Calculated properties

Task: estimate the r²SCAN+D3(BJ) result for a neutral Hf vacancy defect (next to 3 S and 3 Se) in trigonal Hf3Ta2S5Se5 (P3m1) (supercell of 45 atoms).
Answer: average displacement of first-nearest-neighbor atoms away from the defect site 0.381 Å and maximum atomic displacement in the host lattice 0.838 Å

Q: What does r2SCAN give for a neutral Sc vacancy defect (next to 5 Hf, 2 Sc and 5 Zr) in triclinic Sc3Hf4Zr4 (P-1) (supercell of 44 atoms)?
A: The average displacement of first-nearest-neighbor atoms away from the defect site is 0.022 Å and the maximum atomic displacement in the host lattice is 0.082 Å.

Q: What does r2SCAN give for a neutral As-on-Al antisite (site 4 of 6) in In2Al6P5As3 (P3m1) (64-atom cell)?
A: The average displacement of first-nearest-neighbor atoms away from the defect site is 0.128 Å and the maximum atomic displacement in the host lattice is 0.137 Å.

Q: What does r2SCAN give for a neutral Mn vacancy defect in orthorhombic YMnSi (Pnma) (supercell of 24 atoms)?
A: The average displacement of first-nearest-neighbor atoms away from the defect site is 0.096 Å and the maximum atomic displacement in the host lattice is 0.235 Å.

Q: What does r2SCAN give for a neutral Rh-on-Hf antisite in tetragonal HfRh2Co (P4/mmm) (supercell of 32 atoms)?
A: The average displacement of first-nearest-neighbor atoms away from the defect site is -0.057 Å and the maximum atomic displacement in the host lattice is 0.108 Å.

Q: What does r2SCAN give for a neutral Ir-on-Ti antisite in Ti2IrAl3 (P63/mmc) (36-atom cell)?
A: The average displacement of first-nearest-neighbor atoms away from the defect site is -0.021 Å and the maximum atomic displacement in the host lattice is 0.106 Å.

Q: What does r2SCAN give for a neutral Nb-on-Ti antisite in tetragonal TiNb2Pt (P4_2/mmc) (supercell of 32 atoms)?
A: The average displacement of first-nearest-neighbor atoms away from the defect site is 0.009 Å and the maximum atomic displacement in the host lattice is 0.021 Å.

Q: What does r2SCAN give for a neutral Nb vacancy defect (next to 2 Ge and 12 Nb) in orthorhombic Nb8Ge (Fmmm) (supercell of 36 atoms)?
A: The average displacement of first-nearest-neighbor atoms away from the defect site is -0.056 Å and the maximum atomic displacement in the host lattice is 0.272 Å.

Task: estimate the r2SCAN result for a neutral La vacancy defect (next to 3 As, 1 Se and 2 Te) in triclinic La6As3TeSe2 (P-1) (supercell of 36 atoms).
Answer: average displacement of first-nearest-neighbor atoms away from the defect site 0.025 Å and maximum atomic displacement in the host lattice 0.130 Å

Q: What does r2SCAN give for a neutral V vacancy (site 3 of 5) in V12RuGe3 (Pmmm) (32-atom cell)?
A: The average displacement of first-nearest-neighbor atoms away from the defect site is -0.024 Å and the maximum atomic displacement in the host lattice is 0.154 Å.

Task: estimate the r2SCAN result for a neutral Pd vacancy defect in tetragonal PdAu6 (P4/mmm) (supercell of 28 atoms).
Answer: average displacement of first-nearest-neighbor atoms away from the defect site -0.036 Å and maximum atomic displacement in the host lattice 0.069 Å

Task: estimate the r2SCAN result for a neutral Cd vacancy defect in tetragonal CdHg2ZnTe4 (P-42m) (supercell of 32 atoms).
Answer: average displacement of first-nearest-neighbor atoms away from the defect site -0.256 Å and maximum atomic displacement in the host lattice 0.264 Å